Calculated properties

AuIn in R-3m, No. 166; PBEsol; volume 21.6 Å³/atom
ordered Mg0.5Zn0.5O in Pmc2_1, No. 26, -0.8% [100] uniaxial strain; PBEsol; lattice constant a 3.246 Å; lattice constant b 5.631 Å; lattice constant c 5.176 Å; density 4.271 g/cm³; mean distance to the nearest neighbour 1.966 Å; shortest distance from O to its first shell of neighbours 1.960 Å
V3Mn3Sn2 in P-6m2, No. 187; WC (remark: doubtful: it includes the strain energy of another functional's geometry); formation energy -0.01 eV/atom
EuSnNAs in P3m1; PBE; lattice constant a 3.691 Å; lattice constant c 7.749 Å; density 6.532 g/cm³; mean distance to the nearest neighbour 2.370 Å
ordered Ta1.5Nb0.5O5 in Amm2, No. 38, under biaxial strain of -1.2% in the (001) plane; PET-OMAD-S+D3(BJ) (machine-learned potential); volume 16.6 Å³/atom
ordered ZnS0.75Te0.25 in Cm, No. 8; PBE+D3(BJ); volume 21.6 Å³/atom
gallium(II) telluride, 2D form, under an in-plane biaxial strain of +2.4%; HSE06 (remark: doubtful: the step to a band edge, which was taken from another method's bands, may not hold here); computed band gap 1.79 eV
HfW3Mo2N6 in C2/m, No. 12, under biaxial strain of -3.6% in the (001) plane; PBE; lattice constant a 14.40 Å; lattice constant b 2.793 Å; lattice constant c 5.904 Å; density 14.07 g/cm³; mean distance to the nearest neighbour 2.158 Å; shortest distance from Mo to its first shell of neighbours 2.148 Å
Sr2RuNbO6 in I4/m, No. 87, under biaxial strain of +1.5% in the (001) plane; r2SCAN; density of states within about 0.2 eV of the Fermi level 0.290 states/eV per atom; spin polarisation near the Fermi level -99.84 %; largest spin moment on one atom 0.620 μB
Zr5SiN8 in R-3m, No. 166; HSE06@PBE; computed smallest direct gap 2.206 eV
Ti4AlGeC2 in P-6m2, No. 187, under biaxial strain of -1.2% in the (0001) plane; PBEsol; computed band gap 0.00 eV
Ni3Ag in Cmmm, No. 65; LDA; density of states within about 0.2 eV of the Fermi level 1.526 states/eV per atom; mean Fermi velocity 2.105 10⁵ m/s; spin polarisation near the Fermi level -69.84 %; largest spin moment on one atom 0.516 μB
Ge4SOSeTe in Pm, No. 6; rev-vdW-DF2; computed band gap 0.41 eV
Co2MoAl in Fm-3m, No. 225; LAK (remark: doubtful: it includes the strain energy of another functional's geometry); formation energy -0.16 eV/atom
AgSbOTe in P3m1, No. 156, under an applied pressure of 2 GPa; PBE+D3(BJ); volume 20.3 Å³/atom
Sr5Al9 in R-3m, No. 166, under biaxial strain of -2% in the (0001) plane; vdW-DF2; density of states within about 0.4 eV of the Fermi level 0.459 states/eV per atom
Mn4AuZn3 in P4/mmm, No. 123, +1% [100] uniaxial strain; LAK; computed band gap 0.00 eV
Cd2InAlO5 in P6_3/mmc, No. 194; PBEsol; volume 13.1 Å³/atom
Ba2InAsO6 in P4/mmm; r2SCAN; formation energy -2.17 eV/atom
LuNi2Si2 in I4/mmm, No. 139; optB88-vdW; volume 14.6 Å³/atom
ordered Ge0.3Si0.7 in Imm2, No. 44, under an applied pressure of 2 GPa; GFN1-xTB (tight binding); volume 22.1 Å³/atom
Co2GeSi in P4/mmm; r2SCAN; net magnetic moment 0.36 μB/atom
NaCuO in I4/mmm, No. 139; r2SCAN; formation energy -1.13 eV/atom
BaSrZr2Te6 in P-6m2, No. 187; PBE; lowest optical phonon at the zone centre (negative if imaginary) -60.79 cm⁻¹